Simulation summary

r²SCAN+rVV10 run on NaCl-type ThGe(100)/bcc W(110) interface finished: work of separation per unit area = 3.41 J/m^2, minimum interfacial distance = 2.55 angstrom, contact potential across the interface = -1.11 eV
r²SCAN with HSE06 band edges run on PtGe2 on Cd2SeTe(110) (remark: this method failed a lab check: a barrier's change between two contacts on one III–V crystal; this method failed a lab check: a barrier's change between two nitrides or other such compounds on Si or Ge) finished: n-type SBH = 0.0133 eV, p-type SBH = 1.08 eV
r²SCAN+rVV10 with HSE06 band edges run on PbFCl-type LaSF(001) on top of tetragonal Cu₂CdSiTe₄(001) finished: valence band discontinuity ΔE_v (positive if higher in LaSF) = -2.01 eV, conduction band discontinuity ΔE_c (positive if higher in LaSF) = -0.798 eV
r²SCAN+rVV10 run on InSe(0001) (P6₃/mmc)/trigonal La₂O₃(0001) interface, lattice match 3 finished: work of separation per unit area = 0.297 J/m^2, minimum interfacial distance = 3.14 angstrom, dipole potential step across the interface = 0.0360 eV